Computed values

Crystal	Space group	System	Method	Remark	Formation energy [eV atom⁻¹]	experiment
In5AlP4Sb2	Cm	-	HSE06	doubtful: it includes the strain energy of another functional's geometry	-0.3	-
GaIn2Mg3Sr3	P-62m	-	LDA	-	-0.4	-
HfLi2BaSe4	I-42m	-	r2SCAN	-	-1.7	-
EuIn2	Imma	-	r2SCAN	doubtful: it includes the strain energy of another functional's geometry	-0.6	-
Sc3RhPd2Ga3	P-62m	-	PET-OMAD-S (machine-learned potential)	-	-0.9	-
Mg6Rh2Pt	P-3m1	-	SCAN	doubtful: it includes the strain energy of another functional's geometry	-0.6	-
MgLi2I4	Cmmm	-	PBEsol	-	-1.4	-
Sc2IrCo	P4/mmm	-	LDA	-	-0.7	-
Ga4Mn3PdY2	P-4m2	-	HSE06	-	-0.5	-
Cd3GeTe4	Pm-3m	-	PBEsol	-	-0.2	-
In7Hg	Fm-3m	-	r2SCAN	-	0.0	-
B2 cobalt aluminide	-	-	PET-OMat-S (machine-learned potential)	-	-0.6	formation enthalpy -26.4 kcal/mol, or -0.572 eV/atom (CsCl type)
LaHBrI	P-3m1	-	r2SCAN+D3(BJ)	-	-1.9	-
Pb4P5N3	R3	-	r2SCAN	-	0.2	-
AlIn2Se4	P-42_1m	-	MS-PBEl	-	-0.5	-
TaPt7	I4/mmm	-	PBEsol	-	-0.4	-
HfSrBaS4	Cmmm	-	SevenNet-0 (machine-learned potential)	-	-1.9	-
CoAgSn6	R-3	-	SevenNet-0 (machine-learned potential)	-	0.0	-
LiCaCl3	Cmc21	-	PET-OMat-S (machine-learned potential)	doubtful: it includes the strain energy of another functional's geometry	-2.3	-
W6Ti7O30	P3	-	HSE06	-	-2.5	-
Nb3Pb2	P4/mbm	-	r2SCAN-L	doubtful: it includes the strain energy of another functional's geometry	0.5	-
Pd6SbTe2	I4mm	-	r2SCAN-L	doubtful: it includes the strain energy of another functional's geometry	-0.3	-
CrRu4	I4/m	-	RPA@PBEsol	doubtful: it includes the strain energy of another functional's geometry	0.1	-
AlCu5Ru	R3m	-	r2SCAN	-	0.1	-
Pd3Te8	R-3	-	r2SCAN	-	-0.2	-
Bi2Ti3ScP2	P-6m2	P3m1 ordered phase, 28% dissimilar pairs	rMS-RPBEl	doubtful: it includes the strain energy of another functional's geometry	-0.8	-
BaIn6Sn2	P4/mmm	-	AM05	doubtful: it includes the strain energy of another functional's geometry	-0.2	-
CuAuMn	I4mm	-	PET-OMat-S (machine-learned potential)	-	-0.1	-
Ir2RuNb	P4/mmm	-	HSE06	doubtful: it includes the strain energy of another functional's geometry	-0.7	-
Pt3S4	C2/m	-	vdW-DF-cx	-	-0.4	-
Hf3ScC2Te2	P-6m2	-	MS2	doubtful: it includes the strain energy of another functional's geometry	-0.9	-
ZnSc3AsTe4	P1	-	PET-OMAD-S (machine-learned potential)	-	-0.7	-